Ga4AlN3P2 in No. 160, nitrogen-site silicon (Si_N) (next to 1 Al and 3 Ga), 16.7% Si substitution by PBEsol => lattice constant a 3.463 Å, c-axis lattice parameter 44.32 Å, ⟨d_NN⟩ (dopant site, 4-fold coordination) 2.413 Å, change in average atomic volume 6.934 %
Cd2Zn3S5(11-20) surface in No. 160, 7.9 Å thick layer by PET-OMat-S (machine-learned potential) => surface formation energy 0.30 J m⁻²
Nb4AsP3 in No. 5, neutral phosphorus monovacancy (V_P) (site 1 of 2), 32-atom supercell, elemental reference states by PBE => defect formation enthalpy ΔH_f 4.29 eV
cotunnite-type BaCl2, neutral barium monovacancy (V_Ba), 24-atom host supercell by PBE (remark: doubtful) => maximum atom-resolved spin moment 0.239 Bohr magnetons